DFT results

Compound  Symmetry  Method  Remark  Result
K$_2$TcF$_6$  P-3m1  r²SCAN  -  elastic stiffness C11 62.7 GPa; elastic stiffness C12 22.7 GPa; elastic stiffness C13 20.5 GPa; elastic stiffness C33 48.3 GPa; elastic stiffness C44 13.7 GPa; elastic stiffness C14 -2.4 GPa
YVSeS$_3$  P-1  r²SCAN+rVV10  -  elastic stiffness C44 8.7 GPa; elastic stiffness C55 4.7 GPa; elastic stiffness C66 12.8 GPa; elastic stiffness C14 1.7 GPa; elastic stiffness C15 -2.5 GPa; elastic stiffness C16 -8.5 GPa
tetragonal Nd$_2$MoO$_6$  I4$_1$/acd  r²SCAN  -  elastic stiffness C11 186 GPa; elastic stiffness C12 61.0 GPa; elastic stiffness C13 80.2 GPa; elastic stiffness C33 215 GPa; elastic stiffness C44 48.1 GPa; elastic stiffness C66 42.1 GPa
AgPbAsS$_3$  P2$_1$/c  r²SCAN  -  elastic stiffness C44 22.5 GPa; elastic stiffness C55 10.2 GPa; elastic stiffness C66 10.8 GPa; elastic stiffness C15 -7.6 GPa; elastic stiffness C25 -2.9 GPa; elastic stiffness C35 -6.7 GPa
Ba$_3$CuSb$_2$O$_9$  C2/m  r²SCAN  elastically unstable  elastic stiffness C11 272 GPa; elastic stiffness C12 78.9 GPa; elastic stiffness C13 75.5 GPa; elastic stiffness C22 240 GPa; elastic stiffness C23 69.4 GPa; elastic stiffness C33 271 GPa
A-site-ordered BaNdMn$_2$O$_6$  -  r²SCAN+U  -  elastic stiffness C11 298 GPa; elastic stiffness C12 121 GPa; elastic stiffness C13 115 GPa; elastic stiffness C33 302 GPa; elastic stiffness C44 116 GPa; elastic stiffness C66 120 GPa
ScFeRuP$_2$  I-4m2  r²SCAN  -  elastic stiffness C11 343 GPa; elastic stiffness C12 138 GPa; elastic stiffness C13 114 GPa; elastic stiffness C33 327 GPa; elastic stiffness C44 91.1 GPa; elastic stiffness C66 142 GPa
SrMnCuGe$_2$  I-4m2  r²SCAN  -  elastic stiffness C11 146 GPa; elastic stiffness C12 28.4 GPa; elastic stiffness C13 45.3 GPa; elastic stiffness C33 120 GPa; elastic stiffness C44 58.1 GPa; elastic stiffness C66 40.0 GPa
RbNaTiO3  C2/c  r²SCAN  -  elastic stiffness C44 29.4 GPa; elastic stiffness C55 2.9 GPa; elastic stiffness C66 18.8 GPa; elastic stiffness C15 -2.3 GPa; elastic stiffness C25 1.8 GPa; elastic stiffness C35 -9.7 GPa
Ca$_3$Ni$_6$GaB$_2$  R-3m  r²SCAN  -  elastic stiffness C11 188 GPa; elastic stiffness C12 67.0 GPa; elastic stiffness C13 64.0 GPa; elastic stiffness C33 213 GPa; elastic stiffness C44 40.0 GPa; elastic stiffness C14 2.9 GPa
PdCuAuGa  Pmmm  r²SCAN  -  elastic stiffness C11 175 GPa; elastic stiffness C12 161 GPa; elastic stiffness C13 141 GPa; elastic stiffness C22 196 GPa; elastic stiffness C23 125 GPa; elastic stiffness C33 195 GPa
Ti$_3$NiIr$_2$Ga$_3$  P-62m  r²SCAN  -  elastic stiffness C11 327 GPa; elastic stiffness C12 144 GPa; elastic stiffness C13 121 GPa; elastic stiffness C33 281 GPa; elastic stiffness C44 105 GPa
BPSe$_4$  I-4  r²SCAN  -  elastic stiffness C16 -0.6 GPa
Yb$_2$WO$_6$  P2/c  r²SCAN  -  elastic stiffness C11 263 GPa; elastic stiffness C12 104 GPa; elastic stiffness C13 122 GPa; elastic stiffness C22 320 GPa; elastic stiffness C23 113 GPa; elastic stiffness C33 279 GPa
Sn$_2$TeSe$_6$  C2/m  r²SCAN+rVV10  -  elastic stiffness C11 38.2 GPa; elastic stiffness C12 21.6 GPa; elastic stiffness C13 27.4 GPa; elastic stiffness C22 102 GPa; elastic stiffness C23 18.0 GPa; elastic stiffness C33 52.6 GPa
BaMgAu$_4$In$_2$  R-3m  r²SCAN  -  elastic stiffness C11 106 GPa; elastic stiffness C12 59.1 GPa; elastic stiffness C13 43.5 GPa; elastic stiffness C33 71.8 GPa; elastic stiffness C44 19.4 GPa; elastic stiffness C14 -10.2 GPa